HSE06 run on near-interfacial V_Si center in a SiO2-on-Si(111) stack, depth 4.9 Å in Si (interface 1), site coordinated by 4 Si (remark: one site in one model; this method missed its lab check) finished: isotropic Si-29 hyperfine coupling constant of the atom with the largest spin density, charge state +1 = -188.2 MHz
r2SCAN run on amorphous In-Zn oxide (In:Zn = 2:1), O atom (bonded to 4 In at 2.06 to 2.30 Å), defect-free, quenched sample 7 (remark: such values missed their lab check; a learned potential made the glass) finished: nuclear quadrupole coupling constant C_Q of ¹⁷O = 1.84 MHz, electric field gradient asymmetry parameter = 0.87
PBEsol run on diffusion of the pair of substitutional S and a vacancy on Ni sites along the (011) twin boundary in MnP-type NiSi (remark: not checked against measurements) finished: migration barrier along [01-1] = 2.29 eV
r2SCAN run on β-gallium(III) oxide (space group No. 12), defect pair of a Be substitutional on Ga and a Zr substitutional on Ga, global-minimum configuration found for each charge state (remark: not checked against measurements) finished: trace of the relaxation volume tensor for q = +1, EF at the VBM = 1.3 Å³, relaxation volume for q = +1, EF at the CBM = 8.6 Å³
ωB97M-V//ωB97X-D3(BJ) run on gaseous P(SiMe3)Cl2, name: dichloro(trimethylsilyl)phosphine (remark: not checked against measurements) finished: vertical IE = 8.71 eV, adiabatic IE = 8.12 eV, AEA = 1.20 eV, anion vertical detachment energy = 3.17 eV
transition-state theory on RPBE//r2SCAN+rVV10 run on clean InAs(110) surface, reaction Si2H6(g) → SiH3* + SiH3* (dissociative adsorption; SiH3 goes to the In atom and SiH3 to the As atom) at two bonded surface atoms (bare In and bare As), 1.57 nm² supercell (remark: r2SCAN+rVV10 missed its lab check on barriers) finished: log10 of the number of barrier crossings per second per free site from the gas at 1 Torr, 400 °C = -10.2, log10 of the number of barrier crossings per second per free site from the gas at 1 Torr, 550 °C = -7.9, log10 of the number of barrier crossings per second per free site from the gas at 1 Torr, 700 °C = -6.3
HSE06 run on rutile germania, Tc substitutional on Ge, global-minimum configuration found for each charge state (remark: not checked against measurements) finished: E(+/0) - E_VBM = 1.32 eV, pressure coefficient of ε(+1/0) − EV = 7 meV/GPa, pressure derivative of the (+1/0) level depth below the conduction-band minimum = 46 meV/GPa
LAK on r2SCAN geometries run on amorphous gallium-zinc oxide (2:1 Ga:Zn), O atom (bonded to 3 Ga; 3.35 Å from the defect) at an O vacancy (charge +2; the missing O was bonded to 2 Ga and 1 Zn; nearest metals Zn at 2.4 Å, Ga at 2.5 Å, Ga at 2.8 Å, Ga at 2.9 Å and Zn at 3.3 Å) (remark: such values missed their lab check; a learned potential made the glass) finished: nuclear quadrupole coupling constant C_Q of ¹⁷O = 5.00 MHz
DD-RSH-CAM run on MgSe2Zn (space group No. 115), Re substitutional on Mg, alloy with an ordered atomic arrangement (remark: a further charge may be stable) finished: most positive stable charge = 3 e, lowest stable defect charge state = 0.00 e
r2SCAN run on rock salt AlN with Be on 25% of the cation sites and Si on 25% of the cation sites, stress-free, one quasi-random Al24Be12Si12N48 cell (remark: the same calculation in r2SCAN+rVV10 missed its lab check) finished: total energy relative to the wurtzite structure = 585.6 meV per formula unit
r2SCAN on HSE06 geometries run on monoclinic ZrO2 (space group P21/c), Sr on Zr's site next to Ta on Zr's site, charge 0, spin 1/2, about C1 symmetry, nucleus: Zr with 7 O at 1.98 to 2.47 Å, 2.1 Å from the atom with the most spin (remark: this charge is never the stable one; the isotropic part is numerically unsure by about 3 MHz; the isotropic part lacks core polarization; in a test radical the isotropic part was over 25% off the all-electron value) finished: a_iso(⁹¹Zr) = 12.2 MHz
r2SCAN+rVV10 run on free-standing rutile (P42/mnm) TiO2(110) slab with 4 cation layers, 2×1 cell, 1 × (3 O replaced by 2 N) on each face per 38 Å² cell (remark: not checked against measurements) finished: mean interplanar spacing of cation planes 1 and 2 over both film surfaces, indexed from each surface inwards = 3.170 Å, mean interplanar spacing of cation planes 2 and 3 over both film surfaces, indexed from each surface inwards = 3.276 Å
r2SCAN+rVV10 run on fluorinated monoclinic ZrO2(-111), with 18.0 F per nm², reaction Zr* + 4 F* + H2O(g) → Zr vacancy + ZrF3(OH)(g) + HF(g) at a top Zr atom (originally bonded to 6 F; already out on the surface, 6.4 Å from its lattice site), in a rebuilt form of the surface, 1.33 nm² cell (remark: this method missed its lab check on which materials etch; the surface has many rebuilt forms, and lower ones may exist; the surface is metastable, as it has a lower form) finished: overall reaction energy per removed atom = 3.05 eV
RPBE run on Ta segregated to the coincidence interface between Cu(111) and C-terminated 3C-SiC(-1-1-1), solute coverage 1 atom per 0.72 nm², 13:9 coincidence cell, 13.9° rotation, SiC strained -1.4% and -1.4% (remark: the same calculation in r2SCAN missed its lab check; an idealized interface, with no sites tried inside the SiC; includes a transfer of charge that parted faces wouldn't have) finished: Δ(2γ_int) per solute atom in the Rice-Wang model, solute on the SiC fracture surface (negative = embrittling) = -0.67 eV
transition-state theory on r2SCAN+rVV10 run on clean monoclinic WO3(001) surface, etch step Br2(g) → Br (on 1 O) + Br (on 1 W) (Br2 breaking its Br-Br bond), 1.08 nm² supercell (remark: not checked against measurements) finished: common logarithm of the reaction frequency per free site in s⁻¹ at 25 °C, gas supplied at 1 Torr = -15.7, common logarithm of the reaction frequency per free site in s⁻¹ at 250 °C, gas supplied at 1 Torr = -8.3, common logarithm of the reaction frequency per free site in s⁻¹ at 600 °C, gas supplied at 1 Torr = -4.3, log10 k_ads→TS (s⁻¹) at 25 °C, adsorbed state as reactant = -14.7, log10 k_ads→TS (s⁻¹) at 250 °C, adsorbed state as reactant = -3.4, log10 k_ads→TS (s⁻¹) at 600 °C, adsorbed state as reactant = 2.7
PBEsol run on 6-atom Sn cluster on CH3-terminated Si(111), with one CH3 per top-layer Si atom, prior to any reaction with the substrate (remark: the same calculation in r2SCAN+rVV10 missed its lab check) finished: E(heaped or upright) − E(flat-lying) = -1.58 eV
r2SCAN run on non-crystalline In–Ga–Zn oxide with [In]:[Ga]:[Zn] = 2:3:1, In atom (bonded to 6 O at 2.08 to 2.47 Å), sample 8, generated by quenching, no defect introduced (remark: such values missed their lab check, which had only other elements; a learned potential made the glass) finished: QCC C_Q for In-115 = -252 MHz, electric field gradient asymmetry parameter = 0.60
PBE0-D3(BJ) on r2SCAN+rVV10 geometries run on vitreous LaAlO3, reaction Al-O + H2 → Al-H + H-O of one molecule with one Al-O bond, averaged over 3 representative bonds (remark: the same calculation in r2SCAN+rVV10 missed its lab check on reaction energies; a learned potential made the glass; the search is unsure in glasses with a metal; many such bonds gave no path; at some sites the attacked bond doesn't fully break) finished: energy change on reaction, starting from the free gas and the gas-free glass (negative when favoured) = 1.41 eV
rev-vdW-DF2 run on a-SiO2 with 4.1 surface OH sites per nm², band of the bend of OH bonded to Si (one mode per cell) at the reacting site after the step O-H* + O-SiMe2(NMe2)* → (O)2SiMe2* + HNMe2 (earlier: SiMe2(NMe2)2 binds at O-H and loses NMe2 as HNMe2), 1.5 nm² surface cell (remark: such values missed their lab check in r2SCAN+rVV10; one small patch, and a learned potential made the glass; the product may have lower forms) finished: wave number (harmonic) = 830 cm⁻¹
RPBE on r2SCAN geometries run on amorphous Ta39Al14N47 with one added Be atom, geometry-optimized from the largest cavities, site average (remark: the same calculation in r2SCAN missed its lab check; a learned potential made the glass; single hops understate the barrier to diffusion) finished: activation energy of the lowest-barrier elementary jump = 0.97 eV, E_sol at the saddle point of the easiest hop, referenced to bulk Be = 1.41 eV
optB86b-vdW run on SnSSe on SnSe2 with the Se plane at the interface (Se-Sn-S upward), sliding from AbC AcB to AbC BaC stacking, registry given bottom first, anions in caps, strained to a shared lattice constant a (remark: not checked against measurements; sensitive to the choice of valence shells) finished: Eb in AbC AcB stacking = 21.35 meV Å⁻², sliding energy barrier from AbC AcB stacking = 26.44 meV per unit cell, sliding energy barrier per unit area, starting from AbC AcB stacking = 2.126 meV Å⁻², sliding energy barrier from AbC BaC stacking = 19.35 meV per unit cell, peak shear stress τ_max, sliding from the AbC AcB stacking = 461 MPa
DD-r2SCAN run on wurtzite AlN (space group P63mc), C on N's site next to Y on Al's site, in its lowest form at each charge (remark: not checked against measurements) finished: lowest eigenvalue of the elastic dipole tensor in charge state 0 (positive for lattice expansion) = 14.0 eV, P2 (q = 0), elastic dipole tensor eigenvalue with P1 ≤ P2 ≤ P3 (positive for expansion) = 25.8 eV, P1 in the 0 charge state (elastic dipole principal values ordered P1 ≥ P2 ≥ P3, positive for dilatation of the crystal) = 25.8 eV
HSE06 on r2SCAN geometries run on non-crystalline In–Ga–Zn oxide with [In]:[Ga]:[Zn] = 10:1:1, In atom (bonded to 5 O; 2.84 Å from the defect) at interstitial H (charge +1; as a hydroxyl; nearest metals In at 2.5 Å, In at 2.6 Å, In at 2.6 Å, In at 2.8 Å and In at 3.1 Å) (remark: such values missed their lab check, which had only other elements; a learned potential made the glass; includes a lasting rearrangement of the glass) finished: QCC C_Q for In-115 = 113 MHz
r2SCAN run on cubic gallium phosphide, defect pair of an As substitutional on P and a missing P atom, ground-state configuration along the migration path (remark: a rival form or path lies close; not checked against measurements) finished: lowest principal value of the defect elastic dipole, q = -1, Fermi energy at the valence-band maximum (expansion positive) = -14.2 eV, middle of the three eigenvalues of the elastic dipole P, charge state q = -1, Fermi level pinned at the VBM, P > 0 for expansion = -14.0 eV, largest principal elastic dipole component, q = -1, Fermi level referenced to and set at the VBM (positive sign for lattice dilation) = 1.8 eV
harmonic transition-state theory on RPBE//rev-vdW-DF2 run on TaBr* → Ta* + Br* on Al3Ta(110), Al termination, C precoverage 9.3 nm⁻², supercell area of 1.4 nm² (remark: the surface itself rearranges; an adsorbed state may be short-lived; the layer has a lower arrangement that the search missed; the search may have missed a lower arrangement of the layer; may include a further rebuilding of the surface) finished: log10 k_fwd (s⁻¹) at 200 °C = -2.0, log10 k_fwd (s⁻¹) at 300 °C = 0.5, log10 k_fwd (s⁻¹) at 400 °C = 2.3
transition-state theory on r2SCAN+rVV10 run on stepped Ag(100) surface with a single Mo adatom at a close-packed step (remark: this method missed its lab check on barriers; the adatom is metastable, as it's lower once it enters or rearranges the surface) finished: step-down hop rate per path at 25 °C = 5.3 s⁻¹, step-down hop rate per path at 100 °C = 1200 s⁻¹, step-down hop rate per path at 250 °C = 610000 s⁻¹, step-down hop rate per path at 400 °C = 1.9e+07 s⁻¹
rev-vdW-DF2 on r2SCAN+rVV10 geometries run on vitreous Na2Si2O5, one Ar atom, at one cell's bottleneck, in a ring of 2 Na, 4 Si and 6 O atoms, centred 2.14 Å from the nearest atom of the undisturbed glass, closest contact Ar to O 2.58 Å (remark: not checked against measurements; a learned potential made the glass) finished: ETS − E_gas for permeation (TS: highest point of the easiest path through the glass, gas: free-gas reference state) = 1.88 eV, migration energy Em (deepest site to the peak of the lowest-barrier path across the glass) = 2.04 eV
r2SCAN run on amorphous In-Ga oxide (In:Ga = 3:1), In atom (bonded to 6 O; to 5 O without the defect; 3.92 Å from the defect) at an O vacancy holding two H (charge +2; as one H on metal and a hydroxyl; the missing O was bonded to 4 In; nearest metals In at 2.2 Å, In at 2.2 Å, In at 2.2 Å, In at 2.7 Å and In at 3.8 Å) (remark: not checked against measurements; a learned potential made the glass; without the cell's charged background, about 0.2 eV higher per unit of positive charge; with the core hole its sign may differ) finished: initial-state contribution to the In 1s binding energy shift from the average over In atoms in the defect-free film = 0.26 eV, defect-induced initial-state shift in the In 1s binding energy of the same atom = 0.03 eV
ωB97M-V//r2SCAN+rVV10 run on α-AlF3(01-12) at its sixfold site, reaction Al(C2H5)2* + F* → Al vacancy + AlF(C2H5)2(g) at a top Al atom (originally bonded to 6 F), 1.92 nm² cell (remark: not checked against measurements; a state may be metastable) finished: E_des(etch product) = 3.92 eV
ωB97X-D3(BJ) run on the gas-phase oxidative addition IrH(PF3)3 + SiH4 → IrH2(SiH3)(PF3)3 finished: q(Ir) (Hirshfeld, product) = -0.19 e
TASK run on interstitial O near the a-Al2O3/a-In3GaZn2O8 interface, 7.3 Å into amorphous In3GaZn2O8 from interface 2, bonded to 1 In + 1 O + 1 Zn at charge +2 and to 2 In + 2 Zn at charge -2 (remark: one site in one model; not converged with the cell's size; the same calculation in HSE06 missed its lab check) finished: defect effective U parameter centered on charge state +1 = 0.29 eV
HSE06 on r2SCAN geometries run on amorphous gallium-zinc oxide (1:2 Ga:Zn), O atom (bonded to 1 Ga and 2 Zn at 1.84 to 1.95 Å), sample 7, generated by quenching, no defect introduced (remark: such values missed their lab check; a learned potential made the glass) finished: nuclear quadrupole coupling constant C_Q of ¹⁷O = 4.29 MHz